## Zn(C6H4O2)(H2O)4(aq) = Zn(C6H4O2)(OH)(H2O)⁻ + 2 H2O + H⁺, ligand, in any protonation state: catecholate
ωB97M-V/C-PCM//B3LYP-D4 with no outer waters and a literature proton hydration energy results
remark: the same calculation in ωB97M-V/SMD missed its lab check
−log₁₀ Ka (T = 25 °C): 6.7

## loss of H⁺ from [MnF(H2O)5]⁺ to give [MnF(OH)(H2O)4] in water
ωB97M-V/SMD//B3LYP-D4 with 12 explicit outer waters results
remark: this method missed its lab check; the method's mean absolute error on like measurements is 1.6 log units
−log₁₀ Ka (T = 25 °C): 9.8
ΔrG° at 25 °C: 55.7 kJ/mol

## ionization of aqueous C5H9NO4 to C5H8NO4⁻ and H⁺, ligand, in any protonation state: L-glutamate
ωB97M-V/SMD//B3LYP-D4 with no outer waters and a literature proton hydration energy results
remark: this method missed its lab check; the method's mean absolute error on like measurements is 3.0 log units
−log₁₀ Ka (T = 25 °C): 3.9
ΔrG° at 25 °C: 22.1 kJ/mol

## Ti(OH)4(H2O)2(aq) = TiO(OH)3⁻ + 2 H2O + H⁺
r2SCAN-D4/SMD//B3LYP-D4 with 12 explicit outer waters results
remark: the same calculation in ωB97M-V/SMD missed its lab check; the method's mean absolute error on like measurements is 2.6 log units
−log₁₀ Ka (T = 25 °C): 3.5